AlGa5Se3S3, sheet; PET-OMat-S (machine-learned potential) (remark: doubtful: the cell and its end members may not have kept one structure); mixing energy relative to isostructural Al$_{2}$SeS and Ga$_{2}$SeS sheets: 2.664 meV/atom